Task: estimate the DFT-HSE06 result for the (10-12) surface plane of Föppl-structure Li2O2 (outermost layer O, subsurface Li, from the bulk band edges).
Answer: ionisation energy 6.27 eV

Q: What does DFT-HSE06 give for a H interstitial (H_i) in Mg6GeO8 [Fm-3m, #225]?
A: The transition level ε(+/-) measured from the VBM is 5.19 eV and the transition level ε(+/-) measured down from the CBM is 0.99 eV.

Task: estimate the DFT-r2SCAN result for the (101) surface plane of Ru2GdP2 [I4/mmm, #139] (outermost layer P, subsurface Ru).
Answer: vacuum work function 4.83 eV

Q: What does r2SCAN+rVV10 with HSE06 band edges give for substitutional N on the Se site (N_Se) in ordered AgInSe0.5S1.5 [C2, #5]?
A: The transition level ε(0/-) measured from the VBM is 0.62 eV and the transition level ε(0/-) measured down from the CBM is 0.73 eV.

Q: What does DFT-r2SCAN give for the (100) surface plane of Cu4Nd3Ge4 [Immm, #71] (outermost layer Cu4Nd3Ge4, subsurface Cu4Nd3Ge4)?
A: The γ_surf is 1.53 J/m².

Task: estimate the DFT-HSE06 result for Y on C's site in 4H-SiC [P63mc] (site 2a at 0 0 0.19) (remark: further charges may be stable).
Answer: transition level ε(3+/2+) measured from the VBM 1.22 eV, transition level ε(3+/2+) measured down from the CBM 1.93 eV, transition level ε(2+/+) measured from the VBM 1.95 eV, transition level ε(2+/+) measured down from the CBM 1.19 eV, transition level ε(+/-) measured from the VBM 2.56 eV and transition level ε(+/-) measured down from the CBM 0.58 eV

Q: What does r2SCAN with HSE06 band edges give for P on Ge's site in chalcopyrite CdGeP2 [I-42d]?
A: The transition level ε(+/0) measured from the VBM is 1.45 eV, the transition level ε(+/0) measured down from the CBM is 0.22 eV, the transition level ε(0/-) measured from the VBM is 1.49 eV and the transition level ε(0/-) measured down from the CBM is 0.18 eV.

Q: What does r2SCAN with HSE06 band edges give for substitutional F on the O site (F_O) in Nb3AgO8 [Ibam, #72] (8j, frac. coords. 0.01 0.17 0) (remark: further charges may be stable)?
A: The unpaired electron number in the q = +1 state is 0.00 and the unpaired electron number in the q = 0 state is 1.